Computed values

With DFT (r2SCAN), we obtain for the (010) surface of K3TaNb2O6(BO3)2 (Cm) a surface energy σ of 1.03 J/m^2.
Calculations on the (031) Au$_{3}$In$_{3}$Pt$_{2}$Sn$_{2}$Zr$_{5}$ surface (Imm2) with DFT (r2SCAN) (remark: may be polar) yield a surface energy σ of 1.72 J/m^2.
Calculations on the (01-12) O$_{6}$TeZn$_{3}$ surface (R-3) with DFT (r2SCAN) yield a surface energy σ of 0.99 J/m^2.
With DFT (r2SCAN), we obtain for the (011) Al$_{2}$LiNbO$_{10}$Ti$_{2}$ surface (Amm2) (remark: may be polar) a surface energy σ of 1.28 J/m^2.
Calculations on the (100) surface of TiPdPb (P-4) with DFT (r2SCAN) (remark: may be polar) yield a surface energy σ of 1.42 J/m^2.
Calculations on the (110) surface of LaMgSb2 (Pbcm) with r2SCAN+rVV10 yield a surface energy σ of 0.80 J/m^2.
Calculations on the (0001) PdZn$_{5}$ surface (P-62m) with DFT (r2SCAN) yield a surface energy σ of 1.06 J/m^2.
With DFT (r2SCAN), we obtain for the (100) BiCs$_{2}$LiO$_{3}$ surface (P2$_{1}$/m) a surface energy σ of 0.09 J/m^2.
Calculations on the (20-1) surface of Cs3BiTe3 (C2/c) with r2SCAN+rVV10 yield a surface energy σ of 0.23 J/m^2.
With DFT (r2SCAN), we obtain for the (110) surface of Heusler Ru2TaGa (Fm-3m) a surface energy σ of 2.70 J/m^2.
Calculations on the (14-50) S surface (R-3) with r2SCAN+rVV10 yield a surface energy σ of 0.19 J/m^2.
Calculations on the (113) surface of Ga2Al2Sb3As (P-4m2) with DFT (r2SCAN) yield a surface energy σ of 0.75 J/m^2.
With r2SCAN+rVV10, we obtain for the (311) CdLi$_{2}$Si surface (F-43m) (remark: perhaps lowered by a distortion) a surface energy σ of 0.91 J/m^2.
Calculations on the (10-10) surface of LuTaP2 (P63/mmc) with DFT (r2SCAN) (remark: perhaps lowered by a distortion) yield a surface energy σ of 1.63 J/m^2.
Calculations on the (310) BaPd$_{5}$Sb$_{4}$ surface (I-4) with DFT (r2SCAN) yield a surface energy σ of 0.54 J/m^2.
Calculations on the (001) FeO$_{3}$Sb surface (Pnma) with r2SCAN+U yield a surface energy σ of 0.20 J/m^2.